The band of the O-H stretch of weakly hydrogen-bonded OH bonded to three La (the lower in wavenumber of 2 such; one mode per cell) at the reacting site after the step O-HfCl3* + H2O → O-HfCl2(OH)* + HCl (earlier: HfCl4 binds at O-H and loses Cl as HCl) on (0001)-oriented hexagonal La2O3 with a hydroxylated surface (OH coverage: 10.0 nm⁻²) (cell covering 1.2 square nanometres) was studied in rev-vdW-DF2 (remark: one of several forms of this termination; the product may have lower forms), where its avg. bond length (stretching bonds) equals 0.981 angstrom.

a regular Ga-O bond near the interface of amorphous SiO2 on β-Ga2O3(-201) (0.0 Å into the β-Ga2O3 from interface 1, total charge 0, reaction: Ga-O + HCl → Ga-Cl + H-O) was studied in r²SCAN+rVV10 (remark: one path at one site in one model; the bonds that change differ from those named; not checked against measurements), where its initial-state energy, E_IS, with the lone neutral site and HCl in the gas phase as the energy zero equals 0.06 eV, its apparent activation energy relative to the separated neutral site and gas-phase HCl equals 1.46 eV and its final-state energy relative to the isolated neutral site and gas-phase HCl equals -0.12 eV.

Within rev-vdW-DF2, the band of the Si-O stretch of O bonded to two Hf and Si (one mode per cell) at the reacting site after the step O-H* + SiMe3(NMe2) → O-SiMe3* + HNMe2 on hydroxylated monoclinic HfO2(-111), with 2.3 terminal OH and 2.3 bridging OH per nm² (1.3 nm² cell) (remark: the product may have lower forms) is found to have an avg. bond length (stretching bonds) of 1.677 angstrom.

Within LAK on r²SCAN geometries, an O atom (bonded to 3 In and 1 Zn; 3.14 Å from the defect) at an O vacancy (charge +2; the missing O was bonded to 2 In and 2 Ga; nearest metals Ga at 2.4 Å, In at 2.5 Å, Ga at 2.6 Å, In at 2.9 Å and In at 3.6 Å) in amorphous In-Ga-Zn oxide (In:Ga:Zn = 2:3:1) (remark: such values missed their lab check; a learned potential made the glass) is found to have a ¹⁷O QCC (C_Q) of -2.66 MHz.

The ligand transfer O* + SiF4 → O-SiF3* + F*, which hands F to a top Mg atom (originally bonded to 5 O) on MgO (100) surface, no adsorbates (simulation cell with a 1.41 nm² cross-section parallel to the surface) was studied in RPBE//r²SCAN+rVV10 (remark: not checked against measurements; a higher saddle may lie on the way; a lower path may exist; the saddle covers only a later part of the step; the saddle may be that of another motion), where its activation barrier relative to the adsorbed state equals 1.24 eV, its energy of the transition state relative to the isolated reactants equals 0.71 eV and its overall energy barrier (largest energy rise from any state to any later state) equals 1.29 eV.

The reaction Ga-O + NH3 → Ga-NH2 + H-O of one molecule with one Ga-O bond in a-InGaZnO4 (at a representative 1.84 Å Ga–O bond, with the attacked Ga coordinated by 4 O, and the leaving O by 2 Ga and 1 Zn at 111° and 113° to that bond) was studied in rev-vdW-DF2 on r²SCAN+rVV10 geometries (remark: not checked against measurements; a learned potential made the glass; other bonds change too; the search is unsure in glasses with a metal), where its pre-reactive complex energy relative to the separated reactants (free molecule and empty glass) equals 1.31 eV.

An Au-for-Al substitution in AlN (net magnetization 2 μB (q = +2), 3 μB (q = +1)) was studied in DFT-HSE06 (remark: such barriers missed their lab check, and real ones can be far lower), where its classical hole trapping barrier from configuration-coordinate potential energy curves, defect charge +1 before capture equals 0.15 eV and its Marcus activation energy for hole capture by the defect in charge state +1 equals 0.16 eV.

An isolated 1.11 nm thick (001) slab of NiSi (#62) (16 atomic layers thick, terminated on each side by Si 0.59 Å above the next Ni plane before relaxation, ordered top-side N adsorption at 5.9×10¹⁴ atoms/cm²) was studied in PBEsol on rescaled r²SCAN geometries (remark: this method missed its lab check on elements' work functions), where its work function Φ averaged over both faces equals 4.69 eV.

Within r²SCAN-D4//ωB97X-D3(BJ), the gas-phase oxidative addition of CH3CH2I to Cu(acac) to give Cu(C2H5)(acac)I (acac: acetylacetonate) (remark: the same calculation in ωB97M-V missed its lab check on activation energies; backside and radical paths weren't searched) is found to have a singlet TS enthalpy relative to isolated reactants (T = 298 K) of -81.7 kJ mol⁻¹.

Within harmonic transition-state theory on optB88-vdW//rev-vdW-DF2, Mo(CH2CHCHCH2)(CH2CHCCH2)* dissociation into Mo(CH2CHCHCH2)* and CH2CHCCH2* on O-precovered Mo(110) (8.0 O/nm²) (1.12 nm² of surface per periodic cell) (remark: the same calculation in rev-vdW-DF2 missed its lab check on clean surfaces' barriers; the layer rearranges into a higher form than its reference, and a lower one may exist; DFT didn't follow the whole path) is found to have a log10 k_fwd (s⁻¹) at 200 °C of 1.6, a log10 k_fwd (s⁻¹) at 300 °C of 3.7, a log10 k_fwd (s⁻¹) at 400 °C of 5.1 and a log10 of the backward rate constant in site⁻¹ s⁻¹ at 300 °C and unit coverages of 2.3.

Within DD-PBE0 on HSE06 geometries, a Pd-for-Ga substitution in β-Ga2O3 (charge 0, spin 1/2, on the Ga site with 6 O at a mean 2.00 Å, about C1 symmetry, nucleus: Pd with 6 O at 2.00 to 2.23 Å, part of the defect and with the most spin) is found to have a net spin within the atom's Voronoi cell of 0.637 electrons.

The reaction GeH4(g) → GeH3* + H* (dissociative adsorption; GeH3 goes to the C atom and H to the Si atom) at two bonded surface atoms (bare Si and bare C) on otherwise H-covered 4H-SiC(11-20) (1.07 nm² cell) was studied in r²SCAN+rVV10 (remark: this method missed its lab check on barriers), where its energy barrier relative to the adsorbed reactants equals 0.27 eV, its ΔE‡ relative to separated reactants equals -0.15 eV, its reverse activation energy equals 2.39 eV and its overall activation energy (maximum energy increase from any state to any later state) equals 0.27 eV.